{"formula": "amorphous SiO2 with 4.1 OH per nm²", "case": "Cl atom (in Cl2Mo; bonded to Mo; Cl-Mo 2.24 Å) of the adsorbed product of the step O-H* + (O)2MoCl3* → (O)3MoCl2* + HCl (earlier: MoCl5 binds at O-H and loses Cl as HCl, then the grafted group loses Cl as HCl to another O-H), coverage 0.69 per nm²", "xc": "r2SCAN on r2SCAN+rVV10 geometries", "remark": "one small patch, and a learned potential made the glass; the surface is metastable, as it has a lower form; the product may have lower forms", "ground-state partial charge on Cl from Bader analysis [e]": -0.43, "Bader atomic charge q(Cl) in the core-hole final state, hole charge counted [e]": 0.15, "ΔN_Bader of the adsorbate (core-hole state minus ground state, overestimates charge transfer)": 0.33}
{"formula": "fluorinated m-HfO₂(-111) with 18.3 F/nm²", "case": "ligand transfer F* + CH3COOH → CH3COO* + HF, which hands CH3COO to a top Hf atom (originally bonded to 5 F and 3 O), periodic surface cell, 1.31 nm² in area", "xc": "r2SCAN+rVV10", "remark": "the starting site has a lower form; the surface is metastable, as it has a lower form", "change in zero-point energy on adsorption, before reaction [eV]": 0.07}